1. Sb on Si's site near the interface of SiO2 on Si0.75Ge0.25(001) strained to Si, 4-coordinated site (all O) in amorphous SiO2, 1.7 Å away from interface 1: TASK (remark: one site in one model; includes a wider rearrangement of the stack; the same calculation in HSE06 missed its lab check) energy of the 0/-1 transition level relative to the valence-band edge of Si0.75Ge0.25 0.33 eV
2. interstitially incorporated O close to where the HfO2/SiO2 stack meets a strained Si0.75Ge0.25(001) layer pseudomorphic to Si, 0.0 Å into the Si0.75Ge0.25 from interface 1, the upper (001) face of Si0.75Ge0.25 against SiO2, bonded to 2 Si at charge 0, bonded to 2 Si at charge -2: HISS (remark: one site in one model; one charge is only metastable; its rebonding leaves an atom further out short of a bond; the defect moves or rebonds away from this site; not converged with the cell's size; the same calculation in HSE06 missed its lab check) energy of the 0/-1 transition level relative to the valence-band edge of Si0.75Ge0.25 3.43 eV, energy of the 0/-2 transition level relative to the valence-band edge of Si0.75Ge0.25 2.37 eV